Simulation summary

According to r²SCAN+rVV10, GeHfO<sub>4</sub> (P-3m1) (P3m1 site ordering, fraction of unlike pairs = 38%) has a m<sub>h</sub>* (harmonic average over directions) of 1.554 m₀ and a ΔE vs. P-6m2 order of 66.41 meV per atom.